DFT results

compound & functional & remark & dissociation energy at 0 K [eV] \\
\hline
Fe⁺ + OH dissociation channel of gaseous Fe(OH)⁺ & ωB97M-V//ωB97X-D3(BJ) & not checked against measurements; a ground state's spin is unsure & 3.86 \\
dissociation of TiCl3(NCO)⁻ into TiCl2(NCO) and Cl⁻ in the gas phase & ωB97M-V//ωB97X-D3(BJ) & not checked against measurements & 3.20 \\
gas-phase dissociation Si(O)MeCl⁺ → Si(O)Me + Cl⁺ & ωB97M-V//ωB97X-D3(BJ) & not checked against measurements & 7.54 \\
the gas-phase dissociation GeFCl3⁻ → GeCl3⁻ + F & ωB97M-V//ωB97X-D3(BJ) & not checked against measurements & 3.10 \\